## nitrogen substituting for oxygen near the interface of amorphous HfO<sub>2</sub> on amorphous In<sub>3</sub>GaZn<sub>2</sub>O<sub>8</sub>, 0.5 Å into the amorphous In3GaZn2O8 from interface 1, at a site bonded to 1 Ga + 1 Hf + 1 Zn
HISS results
remark: one site in one model; a metastable level in HSE06; includes a wider rearrangement of the stack; not converged with the cell's size; the same calculation in HSE06 missed its lab check
(+3/+2) charge transition level above the VBM of amorphous In<sub>3</sub>GaZn<sub>2</sub>O<sub>8</sub>: 1.94 eV
(+2/+1) charge transition level above the VBM of amorphous In<sub>3</sub>GaZn<sub>2</sub>O<sub>8</sub>: 2.08 eV

## O vacancy with added N near the amorphous Al<sub>2</sub>O<sub>3</sub>/amorphous In<sub>3</sub>GaZn<sub>2</sub>O<sub>8</sub> interface, 6.7 Å into the amorphous In3GaZn2O8 from interface 2
DFT-HSE06 results
remark: one site in one model; the glass itself may hold the carrier; includes a wider rearrangement of the stack; an unsure charge correction; its depth differs with its charge; this method missed its lab check
(+5/+4) charge transition level above the VBM of amorphous In<sub>3</sub>GaZn<sub>2</sub>O<sub>8</sub>: 0.77 eV